Calculated properties

- AlNbO4 in P-4m2: revPBE (remark: doubtful) mean electron effective mass 0.72 m_e
- ScTaO4 in P2_1, at the lattice parameters of YTaO4: mBJ (remark: doubtful) hole mass (harmonic mean over directions) 3.443 m_e